First-principles data

When the band of the symmetric C-H stretch of CH3 bonded to N (5 modes per cell) at the reacting site after the step Hf(NMe2)4 → Hf(NMe2)3* + NMe2* on bare buckled-dimer Ge(100)-p(2×2) surface (1.3 nm² cell) is calculated with DFT-PBEsol (remark: not checked against measurements; another conformer than in r2SCAN+rVV10; the product may have lower forms), the IR intensity per cell from the dynamic dipole normal to the surface is 87 km/mol.

We ran r2SCAN+rVV10 on rev-vdW-DF2 geometries on an ordered monolayer of the amine C8H19N (R-NH2 → RNH2*, R = octyl) on clean Ta(110) (4.35 molecules per nm², 1 per cell) (remark: this kind of calculation missed its lab check; such changes were mostly too negative) and found that its work-function modification Δϕ due to the coating is -3.02 eV.

We ran HSE06-D3(BJ)//r2SCAN+rVV10 on the ligand transfer F* + SiF3Cl → Cl* + SiF4, which hands Cl to a top Zn atom (originally bonded to 4 F and 1 O) on fluorinated wurtzite ZnO(10-10), with 11.9 F per nm² (1.34 nm² cell) (remark: not checked against measurements; other bonds change too; the product has a lower form; the surface is metastable, as it has a lower form) and found that its reaction energy ΔE = E(separated products) − E(separated reactants) is -0.31 eV and its E_des(product) is 0.49 eV.

We ran RPBE//r2SCAN+rVV10 on the reaction O-H* + MoO2Cl2 → O-MoO2Cl* + HCl (first ligand exchange) on hydroxylated monoclinic ZrO2(-111) surface bearing 2.3 terminal OH, 2.3 bridging OH and 2.3 H2O per nm² (1.33 nm² cell) (remark: r2SCAN+rVV10 missed its lab check on barriers; other bonds change too; the saddle covers only part of the step; the saddle may be that of another motion) and found that its activation energy, greatest rise from a minimum to a saddle point is 0.54 eV, its E(TS) − E(separated reactants) is 0.33 eV, its reverse barrier, largest rise from a minimum to a saddle is 0.66 eV and its overall ΔE‡ including the desorption step (greatest rise from any state to any that follows it) is 0.54 eV.

When inward transport of hydrogen atoms at the (111)-oriented molybdenum surface (the most weakly bound atom of an adsorbed layer of 9.7 H atoms/nm² (5 per cell), with the others left on the surface, from its most stable site on the surface to that up to 2.15 Å deep) is calculated with BEEF-vdW on rescaled rev-vdW-DF2 geometries (remark: not checked against measurements), the overall energy barrier without zero-point correction is 1.20 eV.

We ran DD-r2SCAN on the point defect V_{Y} in cubic Y2O3 (space group Ia-3, no. 206) (on the Y site with 6 O neighbours at a mean 2.28 Å, net spin 3 μB at charge +2 and 2 μB at charge +1) (remark: the spin is unsure; such values missed their lab check) and found that its Franck–Condon shift dFC in charge state +2, from the geometry of charge state +1 is 1.33 eV, its SHR in charge state +2, from the geometry of charge state +1 is 34, its effective phonon energy at charge +2, +2/+1 configuration coordinate is 34 meV, its Franck–Condon shift dFC in charge state +1, from the geometry of charge state +2 is 1.40 eV, its SHR in charge state +1, from the geometry of charge state +2 is 34 and its effective phonon energy at charge +1, +2/+1 configuration coordinate is 37 meV.

We ran rev-vdW-DF2 on NO adsorbed on Ir(111) precovered with 2.5 Me-amd per nm² (1.61 nm² cell, Me-amd: N,N'-dimethylacetamidinate) and found that its net Bader charge of the adsorbate is -0.68 e, its work function shift upon adsorption is 0.11 eV and its top harmonic vibrational frequency of the adsorbed species is 1335 cm-1.

We ran r2SCAN ΔSCF on HSE06 geometries on an O atom (bonded to 2 Si at 1.62 Å with an angle of 132°; 3.3 Å from the defect's centre; 2.4 Å into the amorphous SiO2 from the interface) at a Si dangling bond (backed by three Si, a centre of the Pb family) with added F (charge 0; 0.1 Å into the Si0.75Ge0.25 from the interface) in a stack of SiO2/Si0.75Ge0.25(110) stack with the Si0.75Ge0.25 coherently strained to silicon (remark: atoms' shifts narrowly missed their lab check; one small model of the interface) and found that its EB(O 1s, with defect) − EB(O 1s, same atom without defect) is -0.07 eV.

When a free-standing 1.86 nm thick (110) film of CoSi (space group P213) (36 atomic layers, both faces Si-terminated and cut 0.58 Å above the next Co/Si layer, 300 K, current along [001], by projection on atomic spheres) is calculated with DFT-r2SCAN (remark: magnetic here, unlike the bulk, perhaps spuriously; functionals differ widely on its moments), the G_layer/G_total (ballistic, layer 13 from the top, Si) is 0.2 %, the ballistic conductance projected onto layer 14 from the top (Co + Si), normalized to the total is 3.7 %, the G_layer/G_total (ballistic, layer 15 from the top, Co) is 2.4 %, the G_layer/G_total (ballistic, layer 16 from the top, Co) is 2.3 %, the ballistic conductance projected onto layer 17 from the top (Co + Si), normalized to the total is 3.1 % and the G_layer/G_total (ballistic, layer 18 from the top, Si) is 0.1 %.

We ran DFT-r2SCAN on an O atom (bonded to 2 Ga and 1 Zn; 3.28 Å from the defect) (the lower in coupling of 2 such) at an O vacancy (charge +2; the missing O was bonded to 2 Ga and 1 Zn; nearest metals Ga at 2.0 Å, Ga at 2.4 Å, Zn at 2.7 Å, Ga at 3.5 Å and Ga at 3.7 Å) in non-crystalline Ga-Zn oxide of metal composition Ga:Zn = 1:1 (remark: such values missed their lab check; a learned potential made the glass) and found that its ¹⁷O QCC (C_Q) is 4.44 MHz and its electric field gradient asymmetry parameter is 0.61.

When Ce(HO2)(O2)(H2O)5⁺ (aq) (roughly capped square antiprismatic, singlet, ligand bound by 3 O and 1 OH, protonated at coordinated O; ligand, in any protonation state: peroxide) is calculated with B3LYP-D4/C-PCM with no outer waters, the max. harmonic vib. freq. is 3842 cm-1.

We ran HSE06 on r2SCAN geometries on a Zn atom (with a share of the trapped electrons; neighbours O at 2.00, 2.08 and 2.18 Å; nearest metal Zn at 2.53 Å; 1.83 Å from the defect) at an O vacancy holding one H (charge -1; as H on metal; the missing O was bonded to 4 Zn; nearest metals Zn at 1.7 Å, Zn at 1.8 Å, Zn at 1.9 Å, Zn at 2.1 Å and Zn at 3.2 Å) in non-crystalline In-Zn oxide of metal composition In:Zn = 1:5 (remark: such values missed their lab check; a learned potential made the glass; it may ionize in a larger cell; metals trap two of the electrons, and in HSE06 such forms are almost never as stable as charge +1; the sign means little, as η is near 1) and found that its zinc-67 quadrupolar coupling C_Q is -16.0 MHz and its electric field gradient asymmetry parameter is 0.90.

We ran DFT-PBEsol on the band of the Si-O stretch of OH bonded to Si and Zr (one mode per cell) at the reacting site after the step Zr-O-H* + HfCl4 → Zr-O-HfCl3* + HCl (earlier: ZrCl4 binds at O-H and loses Cl as HCl, then H2O replaces the grafted group's Cl with OH, releasing HCl (three times)) on α-cristobalite SiO2(101) with a single-silanol density of 4.9 nm⁻² (1.6 nm² cell) (remark: the product may have lower forms) and found that its mean internuclear distance r of the bonds taking part in the stretch is 1.690 Å.

When the reactant complex of the gas-phase ligand exchange Ti(N(CH3)2)2Cl2 + AlH3 → TiH(N(CH3)2)2Cl + AlH2Cl (singlet) is calculated with ωB97X-D3(BJ), the Ti-Cl bond length (bond that breaks during the reaction) is 2.23 Å, the titanium-chlorine bond order from Mayer analysis for the bond that the reaction breaks is 1.15, the Al-H bond length (bond that breaks during the reaction) is 1.68 Å, the aluminum-hydrogen bond order from Mayer analysis for the bond that the reaction breaks is 0.53, the titanium–hydrogen distance for the bond that the reaction forms is 1.92 Å and the Mayer bond index of the Ti-H bond that the reaction creates is 0.42.

We ran PBEsol on HSE06 geometries on a nearest-neighbor Sr_{Hf}–Sr_{Hf} pair in HfO2 (space group Pca2_1, no. 29) (charge -1, spin 1/2, about C1 symmetry, nucleus: Hf with 7 O at 2.04 to 2.22 Å, 2.1 Å from the atom with the most spin) (remark: the electron may be partly the host's own; the isotropic part lacks core polarization) and found that its isotropic hyperfine coupling constant of ¹⁷⁷Hf is -17.5 MHz and its ¹⁷⁷Hf dipolar HFC A_dip (A∥ = A_iso + 2A_dip) is 1.20 MHz.

When Si on As's site at the Al core of the 30° Shockley partial in AlAs (space group F-43m, no. 216) (Burgers vector 1/6⟨112⟩, line along ⟨110⟩, glide plane (111), core structure: glide set, with its core atoms paired along the line, one defect per 16.1 Å of line) is calculated with DFT-r2SCAN (remark: this method missed its lab check in Si; includes the potential of a charged line, which depends on the cell), the binding energy to the dislocation (positive = attractive) at a Fermi level 0.69 eV above the VBM is 0.74 eV and the binding energy to the dislocation (positive = attractive) at a Fermi level 1.4 eV above the VBM is 0.05 eV.

We ran LAK on r2SCAN geometries on an In atom (bonded to 5 O; 3.57 Å from the defect) at an O vacancy holding two H (charge +2; as one H on metal and a hydroxyl; the missing O was bonded to 2 In and 1 Ga; nearest metals Ga at 1.9 Å, In at 2.2 Å, In at 2.2 Å, In at 3.4 Å and In at 3.7 Å) in amorphous In-Ga oxide (In:Ga = 2:1) (remark: such values missed their lab check, which had only other elements; a learned potential made the glass) and found that its ¹¹⁵In nuclear quadrupole coupling constant (C_Q) is -172 MHz.

We ran r2SCAN with half a core hole on the mean spectrum of 56 random O atoms in non-crystalline In-Zn oxide of metal composition In:Zn = 1:2 (defect-free, 1 eV broadening, energy scale calibrated to ZnO's measured peak) (remark: such values missed their lab check; a learned potential made the glass) and found that its leading-edge position of the O K-edge XAS at σ_abs = 0.25 Mb is 531.49 eV, its O K-edge XAS centroid (528–548 eV) is 538.56 eV, its E_peak (O K-edge XAS, peak 1 of 2) is 534.3 eV and its O K-edge absorption peak energy (2nd of 2 peaks) is 537.5 eV.

When H_i near the interface between amorphous SiO2 and β-Ga2O3(-201) (1.6 Å into the amorphous SiO2 from interface 2, bonded to 1 O at charge +1, bonded to 1 Ga at charge -1, Fermi level at the VBM of β-Ga2O3, against H2 molecules) is calculated with DFT-r2SCAN (remark: one site in one model; not checked against measurements), the E_form(q = -1) is 3.03 eV.

When an In atom (bonded to 5 O; to 6 O without the defect; 3.12 Å from the defect) at an O vacancy (charge 0; the missing O was bonded to 3 Ga; nearest metals Ga at 1.5 Å, Ga at 1.6 Å, Ga at 2.6 Å, In at 3.1 Å and Ga at 3.4 Å) in amorphous In-Ga oxide (In:Ga = 1:2) is calculated with HSE06 on r2SCAN geometries (remark: such values missed their lab check, which had only other elements; a learned potential made the glass), the ¹¹⁵In nuclear quadrupole coupling constant (C_Q) is -416 MHz.

When the gas-phase reaction Sn(SiMe3)Cl3 → SnCl3 + SiMe3 is calculated with a collision-limit estimate on r2SCAN-D4//PBE0-D3(BJ) (remark: not checked against measurements), the upper bound on log10(k∞/s⁻¹) at 400 °C is -2.3.

When B in place of Si at the coincident-lattice interface between the Si-terminated (111) face of CoSi2 and the (110) face of bcc Ta (one solute atom per 1.22 nm², matched at 5:8 surface cells, rotated by 24.7°, Ta strained by 0.5% and -1.5%) is calculated with DFT-r2SCAN (remark: not checked against measurements; an idealized interface, with no sites tried inside the Ta; the conductor would break within itself first), the ΔEFS of a substitutional solute, bulk CoSi2 site to CoSi2 fracture surface (negative if bound) is -0.82 eV.

We ran ωB97M-V//r2SCAN+rVV10 on the reaction Al(CH3CN)2* + 3 F* → AlF3(CH3CN)2(g) at the added Al atom (originally bonded to 5 F) on α-AlF3 (01-12) surface with one additional AlF3 unit on it (1.92 nm² cell) (remark: not checked against measurements; a state may be metastable) and found that its energy required for desorption of the etch product is 3.89 eV.

When P42/nmc tetragonal Hf0.75Zr0.25O2 containing 3.12% germanium on the metal sites (stress-free, one quasi-random Hf23Zr8GeO64 cell) is calculated with r2SCAN+rVV10, the crystallographic density is 9.310 g/cm^3 and the effective polar phonon frequency ω_eff is 172 cm-1.